formula; space group; theory; VB1–VB2 splitting in the spin channel of the VBM [eV]
B1 MnO; -; r2SCAN+U; 0.00
tetragonal FeSc(AsO₄)₂; I4̄m2, no. 119; r2SCAN+U; 0.03